Computed values

CO on β-Si3N4(0001) (6.0 F/nm², 6.0 NH/nm²), coverage 0.67 per nm², intact by r²SCAN+rVV10 -> minimum nonbonded C(ads)···H(surf) distance 2.69 Å, largest change in C–O bond distance upon adsorption -0.002 Å
InGaZnO4 (P2/m), Sb on Ga's site, Ga and Zn ordered in rows, charge +1, spin 1/2, about Cs symmetry, nucleus: O with 1 Sb at 2.02 Å and 3 In at 2.25 to 2.27 Å, 2.02 Å from the atom with the most spin by HSE (remark: this charge is never the stable one) -> smallest-magnitude principal value of the ¹⁷O hyperfine tensor -74.6 MHz, principal component of A(¹⁷O) with the second-largest magnitude -74.7 MHz, ¹⁷O principal hyperfine coupling constant (largest in magnitude) -120 MHz, core contribution to the ¹⁷O Fermi contact term 11.0 MHz
interface-adjacent O vacancy for o-Hf0.5Zr0.5O2(100) on a-SiO2, 0.3 Å into the orthorhombic Hf0.5Zr0.5O2 from interface 1, total charge +2, reaction: H in the O vacancy + H on a nearby anion → the vacancy + H2 by r²SCAN (remark: one path at one site in one model; an end point may not be fully relaxed; more than one step, with one saddle converged; not checked against measurements) -> E_a,fwd 0.26 eV
Si–N bond cleavage in the silicon oxynitride cluster model Si(OSiH3)(NH2)2-NHSiH3 by OH⁻ in aqueous solution, 3 further explicit waters, etchant at 1 mol/L, associative path by r²SCAN-D4/SMD//B3LYP-D4 (remark: this method missed its lab check; ωB97M-V's Si-N barriers are far below those from measured etch rates) -> effective activation Gibbs energy at 25 °C (maximum rise above the lowest preceding minimum, reactants included) 53.9 kJ mol⁻¹, log₁₀(k_TST/s⁻¹) per bond (25 °C, [etchant] = 1 M) 3.4
free-standing ZrO2 slab (parent phase: antipolar orthorhombic Pbca, orientation: (100), cation layers: 6), indexed on a 10.1 × 5.3 × 5.1 Å cell, at +3% biaxial strain, bare by r²SCAN+rVV10 (remark: not checked against measurements; it may have no barrier to the lower form; only metastable) -> specific surface energy (mean of both faces, relative to the equally strained crystal) 1.9 J/m^2, energy above the unstrained bulk P21/c phase 661.4 meV per cation, relative energy (vs. this slab's lowest-energy structure found) 57 meV per cation, absolute vacuum-level difference between the two surfaces 0.00 eV
clean Si0.5Ge0.5(001)-2×1, band of the antisymmetric deformation of GeH3 bonded to Si (2 modes per cell) at the reacting site after the step GeH4(g) → GeH3* + H* (at the two atoms of one dimer (bare Si and bare Si)), 2.5 nm² cell by r²SCAN+rVV10 (remark: the product may have lower forms) -> position of the band's lowest-lying mode in the harmonic approximation 874 cm^-1, maximum harmonic wavenumber among the band's modes 879 cm^-1
vacancy-compensated Ba-doped Pca2₁ Hf0.5Zr0.5O2, Ba on 3.12% of cation sites and vacancies on 1.56% of O sites, (111) film at -2% biaxial strain, one quasi-random Zr16Hf15BaO63 cell, single domain, axis 1 the long one and 3 along the polarization as counted from fluorite by r²SCAN+rVV10 -> e33 (clamped-ion) 0.59 C/m², relaxed-ion minus clamped-ion piezoelectric constant e33 -2.72 C/m², C33 (clamped-ion) 444 GPa
monoclinic HfO2, interstitial molybdenum (Mo_i), net spin 1 μB at charge +1 and 0 μB at charge 0 by DD-r²SCAN (remark: the spin is unsure; the host also self-traps holes; such values missed their lab check) -> free-to-bound emission linewidth at 0 K (hole capture in charge state 0) 0.47 eV
amorphous phase of In-Ga-Zn-O with 1:4:1 cation stoichiometry, 15 O atoms (those within 4 Å of the defect) at an O vacancy holding two H (charge 0; as two H on metals; the missing O was bonded to 1 In and 2 Ga; nearest metals Ga at 2.1 Å, Ga at 2.4 Å, In at 2.5 Å, Ga at 2.9 Å and Ga at 3.3 Å) by r²SCAN (remark: not checked against measurements; a learned potential made the glass) -> site-averaged initial-state O 1s CLBE shift relative to the same sites without the defect -0.03 eV
Al(C2H5)3 adsorbed on the mixed aluminum/nickel-terminated (110) face of NiAl already covered with 4.3 CO species per square nanometer, 0.94 nm² cell by rev-vdW-DF2 (remark: it may split as it lands) -> d(Al_ads–Ni_surf), shortest 2.51 Å, shortest aluminum-aluminum bond from adsorbate to surface 2.93 Å, d(C_ads–Ni_surf), shortest 2.12 Å, d_max(Al-C) within the adsorbate 2.35 Å, longest C–C bond in the adsorbed species 1.54 Å, Al–H bond length in the adsorbate 1.98 Å
B-substituted wurtzite GaN (8.33% cation-site substitution), stress-free, one quasi-random Ga44B4N48 cell, single domain by HSE (remark: the same calculation in r2SCAN+rVV10 missed its lab check) -> d33 2.0 pm/V, d31 -1.1 pm/V, d15 -2.3 pm/V, effective piezoelectric coefficient d33,f of a clamped film along c 1.47 pm/V
borophosphosilicate glass (BPSG) with 3 B and 2 P atoms per 14 Si atoms (Si28B6P4O75 cell), reaction P=O + HF → P(F)-OH of one molecule with one P=O bond, at one 1.45 Å bond picked as typical, with the attacked P bonded to O at 1.45, O at 1.57, O at 1.57 and O at 1.58 Å, and the double bond's O to P at 1.45 Å, the 1st of 2 such by rev-vdW-DF2 on r²SCAN+rVV10 geometries (remark: not checked against measurements; the glass is a bond-switching model) -> insertion energy of the intact molecule from the gas phase to a site beside the bond in the empty glass -0.59 eV